Simulation summary

DFT-r2SCAN gives Cu2S2SnTe (space group Cmc21) a bulk elastic modulus of 64 GPa.
DFT-r2SCAN predicts that BaCu2As2 (space group I4/mmm) has a bulk elastic modulus of 63 GPa.
DFT-PBEsol gives Ru2UZn (space group P4/mmm) a bulk elastic modulus of 218 GPa.
r2SCAN+rVV10 gives LaPd3Se4 (space group Pm-3n) a bulk elastic modulus of 96 GPa.
DFT-r2SCAN gives La5Si3 (space group C2/m) a bulk elastic modulus of 48 GPa.
r2SCAN+U gives B2GeNi5O10 (space group Pnma) a bulk elastic modulus of 193 GPa.
r2SCAN+rVV10 predicts that Br4ClK5 (space group I4/m) has a bulk elastic modulus of 18 GPa.
DFT-r2SCAN predicts that K2Mg2O3 (space group P21/c) has a bulk elastic modulus of 75 GPa.